Simulation summary

Crystal & Case & Functional & Remark & Result \\
\hline
aluminum nitride (AlN) & Ag dopant on an Al site, in the q = -2 charge state & r2SCAN & - & average net Bader charge of 4 nitrogen atoms at a distance of 2.2 Å from the defect centre -2.24 e; average net Bader charge of 3 aluminum atoms at a distance of 3.0 Å from the defect centre 2.40 e; average net Bader charge of 6 aluminum atoms at a distance of 3.1 Å from the defect centre 2.40 e; average net Bader charge of 2 aluminum atoms at a distance of 3.2 Å from the defect centre 2.40 e \\
polar Pca2₁ phase of Hf$_{0.5}$Zr$_{0.5}$O$_{2}$ with 6.25 cat.% Si & -3% biaxially strained (001) film, disorder represented by a single Hf$_{15}$Zr$_{15}$Si$_{2}$O$_{64}$ SQS, concerted polarization flip, polar and spacer layers exchanging roles & LDA & the same calculation in r2SCAN+rVV10 missed its lab check; real films switch at far lower fields & ideal coercive field from the steepest point of the switching energy profile, forward 19.2 MV/cm; E$_{c}$ (intrinsic, max. path slope, backward) 15.1 MV/cm \\
reaction step from Al(CH$_{3}$)$_{3}$Cl* and MoCl$_{3}$* to Al(CH$_{3}$)$_{2}$Cl* and Mo(CH$_{3}$)Cl$_{3}$* on the Mo(111) facet & - & optB88-vdW//rev-vdW-DF2 & this method puts whole depositions too far uphill & reaction energy E$_{rxn}$, non-interacting separate adsorbates -0.70 eV \\
indium(III) phosphide (InP) & O dopant on a P site, charge 0, spin 1/2, about Td symmetry, nucleus: P with 4 In at 2.56 Å, 7.23 Å from the atom with the most spin, mean of 12 alike, the lower in isotropic coupling's size of 2 such & r²SCAN on HSE06 geometries & - & Voronoi atomic spin population ρ 0.001 electrons \\